With DFT (r2SCAN), we obtain for MgCu2Ge (space group Cmcm) a copper 3d density of states at the Fermi energy per eV per copper atom of 0.11, a germanium 4s density of states at the Fermi energy per eV per germanium atom of 0.056 and a germanium 4p density of states at the Fermi energy per eV per germanium atom of 0.47.
Calculations on Ba2Cu7Al12 (space group P-6) with DFT (r2SCAN) yield an electronic density of states at the Fermi level N(EF) of 0.33 per eV per atom.
With DFT (r2SCAN), we obtain for ordered LaPt2In0.5Al1.5 (space group P-4m2) a reflectance at a wavelength of 450 nm of 47 %, a reflectance at a wavelength of 550 nm of 54 %, a reflectance at a wavelength of 633 nm of 57 % and a reflectance at a wavelength of 650 nm of 59 %.
With r²SCAN+rVV10, we obtain for C15H14O5S (space group P-1) an average Bader volume of C of 10.1 Å³, an average Bader volume of H of 6.4 Å³, an average Bader volume of O of 16.8 Å³ and an average Bader volume of S of 5.8 Å³.
With DFT (r2SCAN), we obtain for MgNiZn11 (space group C2/m) a nickel 3d density of states at the Fermi energy per eV per nickel atom of 0.45 and a zinc 3d density of states at the Fermi energy per eV per zinc atom of 0.008.
With r²SCAN+rVV10 shifted to the HSE06 gap, we obtain for In2H2Te2SO11 (space group C2/c) a photon energy at which the direct absorption coefficient reaches 1 μm⁻¹ of 5.26 eV, a theoretical excess of the optical onset over the energy gap of 0.15 eV, a photon energy at which the direct absorption coefficient reaches 10 μm⁻¹ of 5.70 eV, an α at 589 nm (direct transitions only) of 0.00 per μm and a photovoltaic efficiency limit of a 0.5 μm film from direct optical transitions of 0.0 %.
Calculations on Nb12AlSn3 (space group Pmmm) with DFT (r2SCAN) yield a C11 of 241 GPa, a C12 of 139 GPa, a C13 of 131 GPa, a C22 of 249 GPa, a C23 of 126 GPa and a C33 of 244 GPa.
With DFT (r2SCAN), we obtain for ScTi3 (space group Pmmn) a mean atomic volume of 19.0 A^3/atom.
With DFT (r2SCAN), we obtain for Ca4Ag3Au (space group Pmm2) a nearest-neighbour spacing d(Ag–Ag) of 2.84 angstrom, an Ag–Au nearest-neighbor distance of 2.88 angstrom, a Ca–Au nearest-neighbor distance of 3.10 angstrom and a Ca–Ag nearest-neighbor distance of 3.15 angstrom.
With DFT (r2SCAN), we obtain for HfZr2Ni3PdAs4 (space group Pm) a plasma frequency of 1.03 eV, a Fermi velocity vF (rms) of 2.42 ×10⁵ m/s, an electrical resistivity times electron MFP of 120 ×10⁻¹⁶ Ω m², a lowest plasma frequency ωp of 0.80 eV, a maximum Drude plasma frequency of 1.19 eV and a ρ × λ (best axis) of 86.0 ×10⁻¹⁶ Ω m².
Calculations on GaAl2CrS6 (space group C2/c) with DFT (r2SCAN) yield a formation enthalpy of -1.02 eV per atom.
With r²SCAN shifted to the HSE06 gap + spin-orbit coupling, we obtain for GaPoCl (space group Pnnm) a long-wavelength limit of the optical refractive index n∞ of 2.72, an optical permittivity ε_opt of 7.38, a refractive index n (λ = 589 nm) of 3.24, a double refraction at long wavelengths of 0.549, a birefringence Δn at 589 nm of 1.108 and a photon energy at which the direct absorption coefficient reaches 1 μm⁻¹ of 1.62 eV.
Calculations on Rb3PrAc2S6 (space group C2/m) with hybrid DFT (HSE06) (remark: 4f levels left out) yield a theoretical energy band gap of 3.51 eV.
With r²SCAN+rVV10, we obtain for C14H12MnNO3 (space group P-1) a magnitude of the Mn quadrupole coupling constant of 56.6 MHz and a highest zero-field quadrupole resonance frequency of the Mn nuclei of 16.5 MHz.
Calculations on NbFeRuZn (space group I-4m2) with DFT (r2SCAN) yield a niobium 4d density of states at the Fermi energy per eV per niobium atom of 0.28, an iron 3d density of states at the Fermi energy per eV per iron atom of 1.37, a ruthenium 4d density of states at the Fermi energy per eV per ruthenium atom of 0.56 and a zinc 3d density of states at the Fermi energy per eV per zinc atom of 0.020.
With hybrid DFT (HSE06), we obtain for NaCa2PuF8 (space group I4/mmm) a theoretical smallest direct gap of 3.68 eV.
Calculations on SrPdPtSi2 (space group I-4m2) with DFT (r2SCAN) yield a width of the hyperbolic frequency range of 0.00 eV and a ⟨ε2^inter⟩ (800–2500 nm) of 30.
Calculations on Cs8SI3Cl3 (space group R-3m) with r²SCAN+rVV10 yield a mean atomic volume of 51.7 A^3/atom.
With DFT (r2SCAN), we obtain for Mg3Pt12Si (space group P4/mmm) a ⟨ε2^inter⟩ (800–2500 nm) of 39.
With DFT (r2SCAN), we obtain for Hf2In3 (space group Fdd2) a mean atomic volume of 21.8 A^3/atom.
With r²SCAN+rVV10, we obtain for C16H6Cu2N16 (space group P21/c) a C46 of -0.2 GPa.
With r²SCAN+rVV10, we obtain for CH9Cl2N5 (space group P21/c) a density-of-states mass of conduction electrons of 4.2 m_0, an effective conduction band density of states (300 K) of 2.2e+20 cm^-3, a spacing of the two lowest CBs of 0.00 eV, a hole effective mass of 12 m_0, a hole DOS effective mass of 11 m_0 and an effective density of states in the valence band at 300 K of 9.7e+20 cm^-3.
Calculations on Au5In2Al (space group Cm) with DFT (r2SCAN) yield a gold 5d density of states at the Fermi energy per eV per gold atom of 0.085, an indium 5s density of states at the Fermi energy per eV per indium atom of 0.11, an indium 5p density of states at the Fermi energy per eV per indium atom of 0.36 and an aluminum 3p density of states at the Fermi energy per eV per aluminum atom of 0.37.
With r²SCAN+U+rVV10, we obtain for Rb2NaCuBr5 (space group Cmc21) a formation enthalpy of -1.38 eV per atom.